DFT results

## cesium zinc bromide (CsZnBr3) (space group P63/mmc, hexagonal)
GGA-PBEsol results
formation energy per atom: -1.38 eV per atom

## SnTiSrBaO6 (space group F-43m, cubic), under biaxial strain of -4.5% in the (001) plane
DFT-LDA results
total energy per atom referenced to zero strain: 69.99 meV per atom
average in-plane normal stress (+ tensile, − compressive): -21.84 GPa

## Ge7Si (space group Cmm2, orthorhombic), biaxially strained by +2% in the (001) plane, cell otherwise fixed
PET-OMat-S (machine-learned potential) results
total energy per atom referenced to zero strain: 8.190 meV per atom
average in-plane normal stress (+ tensile, − compressive): 2.664 GPa

## rock salt magnesia
GGA-PBEsol results
compression modulus: 161 GPa
observed: bulk modulus 163 GPa (periclase)

## magnesium europium antimonide (Mg3Eu2Sb4) (space group Cmce, orthorhombic)
PBE+U results
calculated gap between occupied and unoccupied bands at the sampled k-points (may overestimate the band gap, reported as 0 below 0.1 eV): 0.00 eV

## Cs2BrI (space group P4/mmm, tetragonal)
PET-MAD-S 1.6+D3(BJ) (machine-learned potential) results
wavenumber of the lowest-lying optical phonon at the Brillouin zone centre (negative if imaginary): 43.22 cm-1

## tantalum phosphide (TaP) (space group P-6m2, hexagonal)
PET-OMat-S (machine-learned potential) results
wavenumber of the lowest-lying optical phonon at the Brillouin zone centre (negative if imaginary): 337.2 cm-1

## Ga2InP3 (space group P3m1)
PET-OMAD-S (machine-learned potential) results
volume: 21.9 A^3/atom

## beta-germanium(IV) nitride (space group P63/m, hexagonal), initialized in the P63 phase
SevenNet-0 (machine-learned potential) results
ΔE (vs. P63/m phase): 0.00 meV per atom

## gallium aluminum phosphide (GaAlP2) (space group P-4m2, tetragonal), constrained to the GaAlAs2 lattice
GGA-PBE results
mean nearest-neighbour distance: 2.482 angstrom
average of the 4 shortest interatomic distances from the P site: 2.486 angstrom

## RuCoGeSi (space group Pm, monoclinic)
PET-OMat-S (machine-learned potential) results
G_VRH: 83.70 GPa
VRH-averaged elastic modulus E: 217.0 GPa
Poisson's ratio from the Hill-averaged bulk and shear moduli: 0.296
aggregate compressional wave velocity VP: 6.009 km s⁻¹
polycrystalline transverse sound velocity: 3.234 km s⁻¹
Debye temperature from elastic wave velocities: 451.2 K

## Ni2AsSb (space group P-6m2, hexagonal), at 8 GPa
GGA-PBE results
wavenumber of the lowest-lying optical phonon at the Brillouin zone centre (negative if imaginary): 134.5 cm-1